{"compound": "Ni4TiGeO8", "space_group": "F-43m", "system": "+1.5% biaxial strain in the (111) plane", "method": "PET-OMat-S (machine-learned potential)", "E_strained − E_unstrained [meV/atom]": 4.211, "average in-plane stress (σxx + σyy)/2 (tensile > 0) [GPa]": 4.250}
{"compound": "Ni₄AuCuSn₂", "space_group": "Amm2, orthorhombic", "system": "+1% strain applied along the [100] axis", "method": "SevenNet-l3i5 (machine-learned potential)", "E_strained − E_unstrained [meV/atom]": 0.438, "applied uniaxial stress (σ > 0 for tension) [GPa]": 0.976}
{"compound": "PdCu₅", "space_group": "C2/m, monoclinic", "system": "-0.8% isotropic strain within the (010) plane", "method": "PET-OMAD-S (machine-learned potential)", "E_strained − E_unstrained [meV/atom]": 1.175, "average in-plane stress (σxx + σyy)/2 (tensile > 0) [GPa]": -1.966}
{"compound": "Hf₃Mo₂CrN₆", "space_group": "P3m1, trigonal", "system": "+1% strain applied along the [112̄0] axis", "method": "SevenNet-l3i5 (machine-learned potential)", "remark": "not the ground state", "E_strained − E_unstrained [meV/atom]": 0.845, "applied uniaxial stress (σ > 0 for tension) [GPa]": 2.487}
{"compound": "Ni₃Cu", "space_group": "I4/mmm, tetragonal", "system": "+3% strain applied along the [110] axis", "method": "MEAM (force field)", "E_strained − E_unstrained [meV/atom]": 5.946, "applied uniaxial stress (σ > 0 for tension) [GPa]": 5.389}
{"compound": "Ce₂Al₂GeSi", "space_group": "Imm2, orthorhombic", "system": "-2% strain applied along the [001] axis", "method": "MACE-MPA-0 (machine-learned potential)", "E_strained − E_unstrained [meV/atom]": 3.889, "applied uniaxial stress (σ > 0 for tension) [GPa]": -2.862}
{"compound": "Ce₃ZrO₈", "space_group": "C2/m, monoclinic", "system": "-0.75% isotropic strain within the (100) plane", "method": "DFT (PBEsol)", "E_strained − E_unstrained [meV/atom]": 1.159, "average in-plane stress (σxx + σyy)/2 (tensile > 0) [GPa]": -2.025}
{"compound": "SbGaSe2Te", "system": "sheet, +0.5% biaxial strain in its plane", "method": "DFT (r2SCAN)", "remark": "doubtful: it includes the strain energy of another functional's geometry", "E_strained − E_unstrained [meV/atom]": -1.459}
{"compound": "SiGe", "space_group": "Imm2", "system": "-1% biaxial strain in the (001) plane", "method": "DFT (LDA)", "E_strained − E_unstrained [meV/atom]": 2.174, "average in-plane stress (σxx + σyy)/2 (tensile > 0) [GPa]": -1.621}
{"compound": "tsumoite (BiTe)", "system": "+2.4% isotropic strain within the (0001) plane", "method": "PBE+D3(BJ)", "E_strained − E_unstrained [meV/atom]": 7.459, "average in-plane stress (σxx + σyy)/2 (tensile > 0) [GPa]": 1.443}
{"compound": "PbSi₅C₆", "space_group": "P3m1, trigonal", "system": "-3.6% isotropic strain within the (0001) plane", "method": "PET-OMat-S (machine-learned potential)", "E_strained − E_unstrained [meV/atom]": 45.01, "average in-plane stress (σxx + σyy)/2 (tensile > 0) [GPa]": -18.52}
{"compound": "AuCuSn₂", "space_group": "P6̄m2, hexagonal", "system": "+0.8% isotropic strain within the (0001) plane", "method": "MACE-MPA-0 (machine-learned potential)", "E_strained − E_unstrained [meV/atom]": 0.981, "average in-plane stress (σxx + σyy)/2 (tensile > 0) [GPa]": 0.903}
{"compound": "Au₉InSn₂", "space_group": "P2, monoclinic", "system": "+2.4% isotropic strain within the (001) plane", "method": "DFT (PBEsol)", "remark": "doubtful", "E_strained − E_unstrained [meV/atom]": 6.050}
{"compound": "NiAs-type MnSb", "system": "+2% biaxial strain in (0001), no Poisson relaxation", "method": "SevenNet-0 (machine-learned potential)", "E_strained − E_unstrained [meV/atom]": 5.648, "average in-plane stress (σxx + σyy)/2 (tensile > 0) [GPa]": 2.173}
{"compound": "Sn2SiGeO8", "space_group": "Pmmm", "system": "+1% biaxial strain in the (001) plane", "method": "DFT (PBEsol)", "E_strained − E_unstrained [meV/atom]": 3.503, "average in-plane stress (σxx + σyy)/2 (tensile > 0) [GPa]": 5.662}
{"compound": "ScIn₃O₆", "space_group": "R3, rhombohedral", "system": "+2% strain applied along the [112̄0] axis", "method": "DFT (LDA)", "E_strained − E_unstrained [meV/atom]": 2.925, "applied uniaxial stress (σ > 0 for tension) [GPa]": 4.061}
{"compound": "MoW2N3", "space_group": "P-62c", "system": "-1% biaxial strain in the (11-20) plane", "method": "PET-MAD-S 1.6 (machine-learned potential)", "E_strained − E_unstrained [meV/atom]": 4.016, "average in-plane stress (σxx + σyy)/2 (tensile > 0) [GPa]": -6.263}
{"compound": "Ba2TiSnO6", "space_group": "P4/mmm", "system": "+1% uniaxial strain along [001]", "method": "rigid-ion Morse (force field)", "E_strained − E_unstrained [meV/atom]": 0.712, "applied uniaxial stress (σ > 0 for tension) [GPa]": 1.685}
{"compound": "half-Heusler ErNiSb", "space_group": "F-43m", "system": "-2.25% biaxial strain in the (001) plane, other dimensions held", "method": "MACE-MPA-0 (machine-learned potential)", "E_strained − E_unstrained [meV/atom]": 17.10, "average in-plane stress (σxx + σyy)/2 (tensile > 0) [GPa]": -6.107}
{"compound": "beta-Mo₂N", "system": "+2% isotropic strain within the (001) plane", "method": "MACE-MPA-0 (machine-learned potential)", "E_strained − E_unstrained [meV/atom]": 13.60, "average in-plane stress (σxx + σyy)/2 (tensile > 0) [GPa]": 7.980}
{"compound": "Y₂Sc₃Al₂N₇", "space_group": "R3m, rhombohedral", "system": "+1% isotropic strain within the (0001) plane", "method": "DFT (PBEsol)", "E_strained − E_unstrained [meV/atom]": 3.034, "average in-plane stress (σxx + σyy)/2 (tensile > 0) [GPa]": 4.449}
{"compound": "In₆Te₃Se₂S", "space_group": "Cm, monoclinic", "system": "sheared by +1.12% between the [010] and [001] axes", "method": "PBE+D3(BJ)", "E_strained − E_unstrained [meV/atom]": 0.107, "shear stress [GPa]": 0.097}
{"compound": "InGaO₃", "space_group": "R3c, rhombohedral", "system": "+1.6% isotropic strain within the (112̄0) plane", "method": "DFT (r2SCAN)", "E_strained − E_unstrained [meV/atom]": 4.802, "average in-plane stress (σxx + σyy)/2 (tensile > 0) [GPa]": 4.416}
{"compound": "rhombohedral LaAlO₃", "space_group": "R3̄c, rhombohedral", "system": "-0.8% isotropic strain within the (0001) plane", "method": "PET-OMat-S (machine-learned potential)", "E_strained − E_unstrained [meV/atom]": 1.857, "average in-plane stress (σxx + σyy)/2 (tensile > 0) [GPa]": -3.383}